Calculated properties

crystal & symmetry & system & method & result \\
\hline
(001) TaRh2 surface & Cmcm, #63 & 3.9 Å thick film & HISS & D(E) averaged from about 0.2 eV below to about 0.2 eV above EF 0.837 states/eV per atom \\
(10-10) IrAl6Si2 surface & P-62m, #189 & 11.5 Å thick film & HSE06 & D(E) averaged from about 0.2 eV below to about 0.2 eV above EF 0.186 states/eV per atom \\
YWO4 & C2/c & (010) surface, 10.9 Å film & SG4 & D(E) averaged from about 0.2 eV below to about 0.2 eV above EF 0.516 states/eV per atom \\
(101) LaPd4In2 surface & I4/mmm, #139 & 8.7 Å thick film & r2SCAN+SOC & D(E) averaged from about 0.2 eV below to about 0.2 eV above EF 0.442 states/eV per atom \\
(11-20) HfAgZn surface & P-6m2, #187 & 11.3 Å thick film & r2SCAN & D(E) averaged from about 0.2 eV below to about 0.2 eV above EF 0.834 states/eV per atom \\
ZrCuGa & P-6m2 & (11-20) surface, 4.1 Å film & r2SCAN+D3(BJ)-ATM & D(E) averaged from about 0.2 eV below to about 0.2 eV above EF 1.151 states/eV per atom \\
(0001) MnFe3 surface & P6_3/mmc, #194 & 7.8 Å thick film & TM & D(E) averaged from about 0.2 eV below to about 0.2 eV above EF 1.042 states/eV per atom; spin polarisation near the Fermi level -63.63 %; largest local magnetic moment (spin contribution) 3.881 Bohr magnetons \\
(0001) D019 MoIr3 surface & - & 6.6 Å thick film & PBEsol & D(E) averaged from about 0.2 eV below to about 0.2 eV above EF 0.641 states/eV per atom \\